First-principles data

Formula & Symmetry & Case & Method & Remark & Result \\
\hline
Rh2Zn4GeSi & P-6m2 & (11-20) surface, 10.2 Å film & optB88-vdW & doubtful: the cells may differ in a second way, such as a distortion that only some of them made, so their differences needn't come from the stated change & density of states within about 0.2 eV of the Fermi energy 0.347 states/eV per atom \\
rhombohedral GeSi7 & R-3m, #166 & boron dopant on a silicon site (next to 6 Si), 1 out of 28 & DFT-r2SCAN & - & cell length a 4.891 angstrom; unit cell dimension c 24.42 angstrom; ⟨d⟩ from the doped site to its 6 NNs 2.205 angstrom; relative change in volume per atom -2.221 % \\
monoclinic O2I & P21/c, #14 & neutral iodine monovacancy (4-fold site), 24-site supercell & mTASK & - & total magnetic moment per cell 1.001 μB; max. atomic spin moment ms 0.343 μB \\
triclinic Ga4InBP6 & P1, #1 & neutral phosphorus monovacancy (site 4 of 6), vs. pure elements, 24 atoms/cell & DFT-r2SCAN & - & formation enthalpy 2.7 eV \\